Calculated properties

r2SCAN+rVV10 predicts that CuAl2 (101) (I4/mcm) on a K2HgO2 (101) (I4/mmm) substrate, fit 4 has a minimum interfacial distance of 1.70 Å and an interfacial dipole of 3.38 eV.
r2SCAN+rVV10 predicts that Fm-3m Rb2Se(110) on I4mm Pb2ZrTiO6(100) [perovskite (110)] has a minimum interfacial distance of 2.65 Å.
r2SCAN+rVV10 predicts that Cu3Al (100) (Pmmn) on a CoF2 (100) (P4_2/mnm) substrate has a minimum interfacial distance of 1.77 Å and an interfacial dipole of -0.857 eV.
r2SCAN+rVV10 gives Pt (100) (Fm-3m) on a Si3N4 (10-10) (P6_3/m) substrate, fit 3 a minimum interfacial distance of 2.04 Å and an interfacial dipole of -0.403 eV.
r2SCAN+rVV10 predicts that P63/mmc Hf(0001) on I4/mmm BaO2(001) has a minimum interfacial distance of 1.95 Å and an interfacial dipole of 1.83 eV.
r2SCAN+rVV10 gives LaZn (100) (Pm-3m) on a CdSnP2 (100) (I-42d) substrate a minimum interfacial distance of 2.40 Å and an interfacial dipole of -1.61 eV.
r2SCAN+rVV10 gives InGaZnO4 (11-20) (R3m) on a SiO2 (10-10) (P3_221) substrate a minimum interfacial distance of 1.61 Å and an interfacial dipole of -3.64 eV.
r2SCAN+rVV10 predicts that TaC (100) (Fm-3m) on a SrSi6N8 (100) (Imm2) substrate has a minimum interfacial distance of 1.85 Å and an interfacial dipole of -1.27 eV.
r2SCAN+rVV10 predicts that Pt (111) (Fm-3m) on an InGaN2 (010) (Pmc2_1) [wurtzite (10-10)] substrate has a minimum interfacial distance of 2.08 Å and an interfacial dipole of 1.13 eV.
r2SCAN+rVV10 predicts that P63/mmc C(0001) on Pnma BiCuS2(001) has a minimum interfacial distance of 3.26 Å and an interfacial dipole of -0.519 eV.
r2SCAN+rVV10 predicts that Sb2Te (0001) (P-3m1) on a BiF3 (100) (Pnma) substrate has a minimum interfacial distance of 3.06 Å and an interfacial dipole of -0.653 eV.
r2SCAN+rVV10 gives Ta2C (0001) (P-3m1) on an Ar (111) (Fm-3m) substrate a minimum interfacial distance of 4.17 Å and an interfacial dipole of 0.216 eV.